Computed values

Within r²SCAN, BeMg2ZnS4 in C2 is found to have a mixing enthalpy with respect to I-42m BeZn3S4 and I-42m BeMg3S4 of 1.875 meV/atom.
Within r2SCAN+SOC, Pd_Pt (next to 6 Bi) in Pt2Bi3Te in #147 (1/12 substitution) is found to have a substitution energy E_sub of 0.30 eV.
Neutral Va_Pt (next to 1 S and 5 Te) in a sheet of Pt2STe3 (36-atom host supercell, chemical potentials taken from the elemental phases) was studied in vdW-DF3-opt1 (remark: doubtful: it includes the strain energy of another functional's geometry), where its ΔE_f equals 2.27 eV.
The (100) surface of BaCuPS4 in I-4 (10.1 Å film) was studied in r2SCAN+SOC (remark: doubtful: it includes the strain energy of another functional's geometry), where its E_surf equals 0.19 J/m^2.
Within PBEsol, Zr3Ti3GeSi2 in #189 is found to have a volume per atom of 17.3 Å³ per atom.
A (010)-oriented surface of Sc3P in #62 (slab thickness = 4.1 Å) was studied in r²SCAN, where its electron work function equals 3.11 eV.
The (110) surface of Fe2Ir in C2/m (7.9 Å film) was studied in LDA (remark: doubtful: it includes the strain energy of another functional's geometry), where its E_surf equals 3.81 J/m^2.
Within AM05, Ta4NbW11 in #115 is found to have a DOS near E_F (about ±0.4 eV) of 0.479 states/eV per atom.
BaRa3Te4 in #221 was studied in PET-MAD-S 1.6 (machine-learned potential), where its volume per atom equals 47.0 Å³ per atom.
Within r²SCAN, a (11-20)-oriented surface of CsScCdBr6 in #149 (slab thickness = 3.5 Å) is found to have an ionization potential (IP) of 6.68 eV.
Within MS1, a (11-20)-oriented surface of LaRhP in #194 (slab thickness = 6.1 Å) (remark: doubtful: it includes the strain energy of another functional's geometry) is found to have an E_surf of 1.34 J/m^2.
Within r²SCAN, P substituting for S (site 1 of 3) in PtTa2S6 in C2/m (1 in 18) is found to have a DOS near E_F (about ±0.4 eV) of 0.146 states/eV per atom.
Ge_Si in Mg3Si2 in #127 (1/16 substitution) was studied in AM05 (remark: doubtful: it includes the strain energy of another functional's geometry), where its substitution energy E_sub equals -0.19 eV.
S_Bi in SrZnBiF in #129 (1/8 substitution) was studied in r²SCAN (remark: doubtful), where its substitution energy E_sub equals -0.89 eV.
Te_Br (site 2 of 2) in CaH2PbO2Br2 in #8 (1/8 substitution) was studied in PBEsol, where its net spin magnetic moment per cell equals 1 μ_B and its max. atomic spin moment m_s equals 0.446 μ_B.
In15FeSe16 in #156 was studied in BEEF-vdW (remark: doubtful: the moment doesn't fit the electron count, so bands are partly filled on this k-mesh), where its max. atomic spin moment m_s equals 3.413 μ_B.